* ArHgAs4O6 in No. 191: vdW-DF3-opt2 formation energy from the elements -0.93 eV per atom
* TiGe3O8 in No. 115: r2SCAN+rVV10 highest hole effective mass in any crystal direction 7.44 m_0, VB1–VB2 splitting at the VBM 0.08 eV, minimum CB to CB+1 separation ΔE_min around the CBM 1.19 eV, smallest separation ΔE_min to the next band for near-edge hole states 0.00 eV
* alpha-PbO2 in No. 60: r2SCAN+rVV10 net spin moment 0.00 μB per atom
* InAsO3 in No. 148, (0001) surface plane: r2SCAN+rVV10 E_vac − E_VBM (semilocal DFT) 4.18 eV, electron affinity at the semilocal level 3.47 eV